Simulation summary

[TASK] C on Si's site near the interface of SiO2 on the polar faces of 4H-SiC, 5.2 Å into the amorphous SiO2 from interface 2, the C face, (000-1), of 4H-SiC against SiO2, at a site bonded to 4 O (remark: one site in one model; not converged with the cell's size; the same calculation in HSE06 missed its lab check): effective correlation energy U (negative for negative-U behavior), charge state -1 = -2.51 eV
[HISS] interstitial O near SiO2-covered polar faces of Al0.25Ga0.75N, 0.3 Å into the amorphous SiO2 from interface 2, the N face, (000-1), of Al0.25Ga0.75N against SiO2, bonded to 1 Ga + 1 O + 1 Si at charge +2, bonded to 1 Ga + 1 Si at charge -2 (remark: one site in one model; the defect moves or rebonds away from this site; the same calculation in HSE06 missed its lab check): effective correlation energy U (negative for negative-U behavior), charge state +1 = 0.22 eV
[HISS] interstitial Si near the interface of SiO2 on Si(001) (model 3), located 2.3 Å inside the amorphous SiO2 layer from interface 1, coordinated by 2 O + 2 Si at charge +2 and by 3 Si at charge -2 (remark: one site in one model; includes a wider rearrangement of the stack; the defect moves or rebonds away from this site; not converged with the cell's size; its depth differs with its charge; the same calculation in HSE06 missed its lab check): effective correlation energy U (negative for negative-U behavior), charge state +1 = -1.89 eV, effective correlation energy U (negative for negative-U behavior), charge state 0 = 4.86 eV, effective correlation energy U (negative for negative-U behavior), charge state -1 = -0.61 eV
[TASK] interstitial O near the interface of monoclinic HfO2(001) on amorphous SiO2, 5.2 Å into the amorphous SiO2 from interface 2, bonded to 1 O + 2 Si at charge +1, bonded to 2 Si at charge -2 (remark: one site in one model; the defect moves or rebonds away from this site; not converged with the cell's size; the same calculation in HSE06 missed its lab check): effective correlation energy U (negative for negative-U behavior), charge state -1 = -0.37 eV
[HSE06] interstitial H close to the interface of HfO2 on the Ga-terminated (001) surface of GaAs, 5.4 Å into the GaAs from interface 2, the lower cation-terminated (001) face of GaAs against HfO2, bonded to 1 As + 1 Ga at charge +1, bonded to 1 Ga at charge -1 (remark: one site in one model; its depth differs with its charge; this method missed its lab check): effective correlation energy U (negative for negative-U behavior), charge state 0 = -0.73 eV